DFT results

At the rev-vdW-DF2 level, CH2C on the (111) surface of molybdenum shows a shortest C–Mo bond length between adsorbate and surface of 2.12 Å, a carbon–carbon bond length in the adsorbate of 1.43 Å and a d_C–H of the adsorbed species of 1.10 Å.